Simulation summary

According to r2SCAN meta-GGA, YGe₃ in Cmcm has a width of the hyperbolic range of photon energy of 0.00 eV, a chroma C* of 6, a lightness L* of 84, a redness a* of 0.00, a yellowness b* of 6 and a least plasma energy over polarisations of 2.76 eV. According to r2SCAN+rVV10, MnTe₅ in Cmmm has a width of the hyperbolic range of photon energy of 0.66 eV, a chroma C* of 6, a lightness L* of 85, a redness a* of 4, a yellowness b* of 5 and a least plasma energy over polarisations of 2.03 eV. At the r2SCAN meta-GGA level, Ba5C24F8 in P-3 shows a width of the hyperbolic range of photon energy of 0.79 eV, a chroma C* of 6, a lightness L* of 38, a redness a* of 5, a yellowness b* of -2 and a least plasma energy over polarisations of 0.02 eV. According to r2SCAN meta-GGA, Pr₂NiSn₄ in Pnma has a width of the hyperbolic range of photon energy of 0.00 eV, a chroma C* of 2, a lightness L* of 78, a redness a* of 0.00, a yellowness b* of 2 and a least plasma energy over polarisations of 2.35 eV. At the r2SCAN meta-GGA level, Sc5Si3N in P63/mcm shows a width of the hyperbolic range of photon energy of 0.00 eV, a chroma C* of 3, a lightness L* of 74, a redness a* of 3, a yellowness b* of 2 and a share of sunlight that a flat surface absorbs of 50 %. At the r2SCAN meta-GGA level, Na3Ba2N in P-3m1 shows a width of the hyperbolic range of photon energy of 0.00 eV, a chroma C* of 31, a lightness L* of 66, a redness a* of 24, a yellowness b* of 19 and a least plasma energy over polarisations of 1.49 eV. At the r2SCAN meta-GGA level, LaNi2As2 in I4/mmm shows a width of the hyperbolic range of photon energy of 0.00 eV, a chroma C* of 8, a lightness L* of 71, a redness a* of 8, a yellowness b* of -2 and a least plasma energy over polarisations of 4.03 eV. According to r2SCAN meta-GGA, MgPd2PtAl2 in Pmc21 has a width of the hyperbolic range of photon energy of 0.00 eV, a chroma C* of 21, a lightness L* of 78, a redness a* of 11, a yellowness b* of 18 and a least plasma energy over polarisations of 5.58 eV. At the r2SCAN meta-GGA level, Mg₂Ga in Pnma shows a width of the hyperbolic range of photon energy of 0.00 eV, a chroma C* of 2, a lightness L* of 90, a redness a* of -1, a yellowness b* of -2 and a least plasma energy over polarisations of 5.39 eV. According to r2SCAN meta-GGA, Li₂MgB₃ in P6₃/mmc has a width of the hyperbolic range of photon energy of 3.06 eV, a chroma C* of 4, a lightness L* of 68, a redness a* of 1, a yellowness b* of -4 and a least plasma energy over polarisations of 3.04 eV. According to r2SCAN meta-GGA, YSiS in P4/nmm has a width of the hyperbolic range of photon energy of 0.98 eV, a chroma C* of 27, a lightness L* of 75, a redness a* of -3, a yellowness b* of 27 and a least plasma energy over polarisations of 0.89 eV. At the r2SCAN meta-GGA level, Sc₂Ti₂N₃ in C2/m shows a width of the hyperbolic range of photon energy of 0.00 eV, a chroma C* of 7, a lightness L* of 74, a redness a* of -5, a yellowness b* of 5 and a least plasma energy over polarisations of 2.19 eV. At the r2SCAN meta-GGA level, Nb₄N₅ in I4/m shows a width of the hyperbolic range of photon energy of 0.67 eV, a chroma C* of 20, a lightness L* of 82, a redness a* of -1, a yellowness b* of 20 and a least plasma energy over polarisations of 2.88 eV. At the r2SCAN meta-GGA level, MgCuGa₂ in P4₂/mnm shows a width of the hyperbolic range of photon energy of 0.00 eV, a chroma C* of 2, a lightness L* of 89, a redness a* of 1, a yellowness b* of -2 and a least plasma energy over polarisations of 6.15 eV. At the r2SCAN meta-GGA level, famatinite (Cu₃SbS₄) shows a width of the hyperbolic range of photon energy of 0.00 eV, a chroma C* of 7, a lightness L* of 58, a redness a* of 5, a yellowness b* of -5 and a share of sunlight that a flat surface absorbs of 69 %. According to r2SCAN meta-GGA, Mg₄AuGaSi in P4/mmm has a width of the hyperbolic range of photon energy of 0.00 eV, a chroma C* of 3, a lightness L* of 81, a redness a* of -3, a yellowness b* of 0.0 and a least plasma energy over polarisations of 3.54 eV. According to r2SCAN meta-GGA, K2MgSb in Cmcm has a width of the hyperbolic range of photon energy of 0.00 eV, a chroma C* of 3, a lightness L* of 65, a redness a* of -3, a yellowness b* of -2 and a least plasma energy over polarisations of 1.42 eV. At the r2SCAN+rVV10 level, LuCu in Pnma shows a width of the hyperbolic range of photon energy of 0.00 eV, a chroma C* of 8, a lightness L* of 79, a redness a* of 5, a yellowness b* of 6 and a least plasma energy over polarisations of 2.99 eV. At the r2SCAN meta-GGA level, Sr3Pd2Cu in P-3m1 shows a width of the hyperbolic range of photon energy of 0.00 eV, a chroma C* of 10, a lightness L* of 81, a redness a* of -3, a yellowness b* of 10 and a least plasma energy over polarisations of 4.54 eV. At the r2SCAN meta-GGA level, Ac₄GeS₃ in I4/mmm shows a width of the hyperbolic range of photon energy of 0.00 eV, a chroma C* of 9, a lightness L* of 57, a redness a* of 2, a yellowness b* of 9 and a least plasma energy over polarisations of 3.68 eV. At the r2SCAN meta-GGA level, Sc₂SeS in R3m shows a width of the hyperbolic range of photon energy of 0.00 eV, a chroma C* of 30, a lightness L* of 71, a redness a* of 6, a yellowness b* of 29 and a share of sunlight that a flat surface absorbs of 49 %. At the r2SCAN meta-GGA level, Mg₅HgSi in P4/mmm shows a width of the hyperbolic range of photon energy of 0.00 eV, a chroma C* of 6, a lightness L* of 83, a redness a* of -2, a yellowness b* of -6 and a least plasma energy over polarisations of 3.42 eV. At the r2SCAN+rVV10 level, YSnS2 in R-3m shows a width of the hyperbolic range of photon energy of 0.42 eV, a chroma C* of 11, a lightness L* of 55, a redness a* of 11, a yellowness b* of 0.0 and a least plasma energy over polarisations of 1.82 eV. At the r2SCAN meta-GGA level, Na₈CaPd in Cmcm shows a width of the hyperbolic range of photon energy of 0.00 eV, a chroma C* of 7, a lightness L* of 94, a redness a* of -1, a yellowness b* of 7 and a least plasma energy over polarisations of 4.14 eV.